α-cristobalite SiO2(101) with 4.9 single silanols per nm², band of the Si-O stretch of OH bonded to Si (one mode per cell) at the reacting site after the step O-SiMe3* + GaMe3 → O-GaMe2* + SiMe4 (earlier: SiMe3(NMe2) binds at O-H and loses NMe2 as HNMe2), 1.6 nm² cell
functional: PBEsol
remark: the product may have lower forms
d_avg of the bonds involved in the stretching mode: 1.639 Å